{"formula": "Al₂BeSiN₄", "sg": "I-42m, #121", "xc": "LMBJ", "remark": "doubtful", "direction-averaged hole mass mh (harmonic mean) [m_e]": 0.797}